LAK on r2SCAN geometries run on amorphous In-Ga-O with In:Ga = 3:1, In atom (bonded to 6 O; 2.66 Å from the defect) at an O vacancy (charge 0; the missing O was bonded to 2 In and 2 Ga; nearest metals Ga at 1.5 Å, Ga at 1.7 Å, In at 2.5 Å, In at 2.7 Å and In at 3.6 Å) (remark: such values missed their lab check, which had only other elements; a learned potential made the glass) finished: ¹¹⁵In quadrupolar coupling constant C_Q = 250 MHz
HSE06 on r2SCAN geometries run on amorphous In-Ga-Zn-O (In:Ga:Zn = 1:2:1), In atom (bonded to 5 O; 2.58 Å from the defect) at an O vacancy holding one H (charge +1; as H on metal; the missing O was bonded to 1 In and 2 Ga; nearest metals Ga at 1.7 Å, In at 2.7 Å, Ga at 2.9 Å, Ga at 3.0 Å and Zn at 3.1 Å) (remark: such values missed their lab check, which had only other elements; a learned potential made the glass) finished: ¹¹⁵In quadrupolar coupling constant C_Q = 329 MHz
HSE06 on r2SCAN geometries run on amorphous In-Ga-Zn-O (In:Ga:Zn = 3:2:1), In atom (bonded to 6 O at 2.07 to 2.62 Å), defect-free, melt-quenched sample 3 (remark: such values missed their lab check, which had only other elements; a learned potential made the glass) finished: ¹¹⁵In quadrupolar coupling constant C_Q = 219 MHz
r²SCAN run on amorphous In-Zn-O with In:Zn = 2:1, In atom (bonded to 6 O at 2.12 to 2.41 Å), defect-free, melt-quenched sample 8 (remark: such values missed their lab check, which had only other elements; a learned potential made the glass; the sign means little, as η is near 1) finished: ¹¹⁵In quadrupolar coupling constant C_Q = -138 MHz, asymmetry parameter η of the electric field gradient tensor = 0.99